1. CaNb2Rh3 (space group P4/mmm, no. 123): DFT (r2SCAN) Re(ε) at 633 nm 2.6, imaginary relative permittivity (2nk) at 633 nm 19
2. W2CrMn3 (space group R-3m, no. 166): DFT (r2SCAN) Re(ε) at 633 nm 8.0, imaginary relative permittivity (2nk) at 633 nm 35
3. YAu2Zn (space group R-3m): DFT (r2SCAN) Re(ε) at 633 nm -12, imaginary relative permittivity (2nk) at 633 nm 11
4. ErCuP2 (space group Pnma, no. 62): DFT (r2SCAN) Re(ε) at 633 nm 12, imaginary relative permittivity (2nk) at 633 nm 13
5. Y5Rh4Ir (space group P4/mmm, no. 123): DFT (r2SCAN) Re(ε) at 633 nm -5.8, imaginary relative permittivity (2nk) at 633 nm 9.1
6. La3Ga2Al (space group P4/mmm, no. 123): DFT (r2SCAN) Re(ε) at 633 nm -3.0, imaginary relative permittivity (2nk) at 633 nm 21
7. NbFe4In (space group F-43m): DFT (r2SCAN) Re(ε) at 633 nm 2.9, imaginary relative permittivity (2nk) at 633 nm 25
8. Th2CmO6 (space group P-3m1): DFT (r2SCAN) Re(ε) at 633 nm 4.2, imaginary relative permittivity (2nk) at 633 nm 1.5